Computed values

r2SCAN+rVV10 run on magnesium- and tantalum-codoped wurtzite AlN, with 25% and 12.5% of cation sites occupied, respectively, (0001) film, -2% epitaxial strain, one Al30Mg12Ta6N48 SQS supercell, single-domain state finished: clamped-ion piezoelectric constant e33 = -0.57 C/m², internal-strain part of the piezoelectric constant e33 = 2.07 C/m², clamped-ion elastic constant C33 = 438 GPa
r2SCAN+rVV10 run on GaN (wurtzite), Yb content 33.3% of cation sites, 0 GPa, Ga32Yb16N48 quasirandom supercell, single configuration, one polar domain finished: clamped-ion piezoelectric constant e33 = -0.78 C/m², internal-strain part of the piezoelectric constant e33 = 2.64 C/m², clamped-ion elastic constant C33 = 350 GPa
r2SCAN+rVV10 run on wurtzite AlN with In on 33.3% of the cation sites, (0001) film at +2% biaxial strain, one quasi-random Al32In16N48 cell, single domain finished: clamped-ion piezoelectric constant e33 = -0.50 C/m², internal-strain part of the piezoelectric constant e33 = 2.16 C/m², clamped-ion elastic constant C33 = 389 GPa
r2SCAN+rVV10 run on polar orthorhombic ZrO2 (space group 29) with cation-site Y at 6.25% and compensating O vacancies on 1.56% of the O sublattice, fully relaxed (zero stress), one Zr30Y2O63 SQS realization, single ferroelectric domain, Voigt axes 1 ∥ long lattice vector and 3 ∥ P counted from fluorite finished: clamped-ion piezoelectric constant e33 = 0.61 C/m², internal-strain part of the piezoelectric constant e33 = -2.12 C/m², clamped-ion elastic constant C33 = 416 GPa